DFT results

formula & space group & functional & remark & charge neutrality level (CNL) measured from the top of the valence band [eV] \\
\hline
ScGaO3 & Pnma & an estimate of the branch point (r2SCAN) & by a rule for s and p bands & 2.29 \\
LiCuSiS3 & Cc & an estimate of the branch point (r2SCAN+rVV10) & by a rule for s and p bands & 1.04 \\